{"compound": "underdense amorphous InGaZnO4 of density 4.75 g/cm³", "system": "O atom (bonded to 1 In and 3 Zn; 3.75 Å from the defect) at interstitial H (charge +1; as a hydroxyl; nearest metals Zn at 2.4 Å, Zn at 2.4 Å, Ga at 2.7 Å, In at 2.9 Å and Zn at 3.4 Å)", "method": "HSE06 on r2SCAN geometries", "remark": "such values missed their lab check; a learned potential made the glass", "¹⁷O NMR quadrupolar coupling parameter C_Q [MHz]": -2.77}
{"compound": "clean tungsten (110) surface", "system": "ordered monolayer of the phosphonic acid C6H7O3P (R-PO(OH)2 → RPO3* + H2, R = phenyl), molecules packed at 4.72 per nm², 2 to a cell", "method": "BEEF-vdW on rev-vdW-DF2 geometries", "remark": "this kind of calculation missed its lab check; such changes were mostly too negative", "work-function modification Δϕ due to the coating [eV]": -1.68}